Calculated properties

Q: What does r2SCAN+rVV10 give for Sr2TiNbO6 [P4/mmm] (remark: doubtful: it includes the strain energy of another functional's geometry)?
A: The energy of formation is -3.4 eV/atom.

Task: estimate the DFT (PBE) result for HfZrO4 [Pmmn].
Answer: energy of formation -3.5 eV/atom

Q: What does PET-OMat-S (machine-learned potential) give for A15 V3Ga?
A: The energy of formation is -0.2 eV/atom.

Task: estimate the LAK result for GeBiInSe4 [I-4m2] (remark: doubtful: it includes the strain energy of another functional's geometry).
Answer: energy of formation -0.2 eV/atom

Task: estimate the DFT (PBE) result for SnSi5C4Ge2 [P3m1].
Answer: energy of formation 0.3 eV/atom

Task: estimate the DFT (r2SCAN) result for PbSrZr2O6 [Amm2].
Answer: energy of formation -3.2 eV/atom

Task: estimate the WC result for Zn2LaTaN4 [I-4m2] (remark: doubtful: it includes the strain energy of another functional's geometry).
Answer: energy of formation -0.8 eV/atom

Q: What does PBE+D3(BJ) give for CuHP2O6 [R32]?
A: The energy of formation is -1.0 eV/atom.